Computed values

| formula | symmetry | theory | result |
|---|---|---|---|
| RhSc$_{2}$AlS$_{6}$ | R-3 | r2SCAN meta-GGA | crystallographic density D$_{x}$ 3.619 g/cc; mean nearest-neighbour (NN) spacing 2.447 Å; lattice parameter a 6.294 Å; c-axis lattice parameter 16.54 Å; average nearest-neighbor distance around Al (CN = 6) 2.443 Å; average nearest-neighbor distance around Sc (CN = 6) 2.563 Å |
| Cu$_{4}$In | I4/m | r2SCAN meta-GGA | crystallographic density D$_{x}$ 9.175 g/cc; mean nearest-neighbour (NN) spacing 2.574 Å; lattice parameter a 6.015 Å; c-axis lattice parameter 3.692 Å; average nearest-neighbor distance around Cu (CN = 12) 2.659 Å |
| Ba$_{3}$Mg$_{2}$Cu$_{2}$As$_{4}$ | P-3m1 | HSE06 hybrid DFT | crystallographic density D$_{x}$ 5.142 g/cc; mean nearest-neighbour (NN) spacing 2.821 Å; lattice parameter a 4.427 Å; c-axis lattice parameter 16.89 Å; mean first-shell distance at the Ba site 3.402 Å |
| AuGaS2 | I-42d | HSE06 hybrid DFT | crystallographic density D$_{x}$ 6.451 g/cc; mean nearest-neighbour (NN) spacing 2.352 Å; lattice parameter a 5.656 Å; c-axis lattice parameter 10.65 Å; avg. NN distance at the Au site (4 neighbors) 2.516 Å |
| LiRhS2 | P-3m1 | r2SCAN meta-GGA | crystallographic density D$_{x}$ 4.597 g/cc; mean nearest-neighbour (NN) spacing 2.452 Å; lattice parameter a 3.562 Å; c-axis lattice parameter 5.718 Å; avg. NN distance at the Li site (8 neighbors) 2.685 Å |
| LaSnSiSb | Pmmm | r2SCAN meta-GGA | crystallographic density D$_{x}$ 6.624 g/cc; mean nearest-neighbour (NN) spacing 3.237 Å; average nearest-neighbor distance around Sn (CN = 12) 3.311 Å; average nearest-neighbor distance around Si (CN = 12) 3.311 Å |
| TaRu$_{3}$Co$_{2}$ | P-6m2 | r2SCAN meta-GGA | crystallographic density D$_{x}$ 12.30 g/cc; mean nearest-neighbour (NN) spacing 2.576 Å; lattice parameter a 2.716 Å; c-axis lattice parameter 12.73 Å; avg. NN distance at the Ta site (12 neighbors) 2.764 Å |
| HfCu$_{4}$Zn | F-43m | GGA-PBEsol | crystallographic density D$_{x}$ 10.44 g/cc; mean nearest-neighbour (NN) spacing 2.544 Å; lattice parameter a 6.817 Å; avg. NN distance at the Hf site (16 neighbors) 2.858 Å |